Simulation summary

| Formula | System | Theory | Remark | out-of-plane IR intensity per cell [km/mol] |
|---|---|---|---|---|
| hydroxylated α-cristobalite SiO2(101) (single silanols, 4.9 OH/nm²) | band of the Si-O stretch of OH bonded to Si (mixed with the motion of the slab's own bonds; the lower in wavenumber of 2 such; 2 modes per cell) at the reacting site after the step O-H* + SiMe2(NMe2)2 → O-SiMe2(NMe2)* + HNMe2, simulation cell of 1.6 nm² | rev-vdW-DF2 | not checked against measurements; the product may have lower forms | 99 |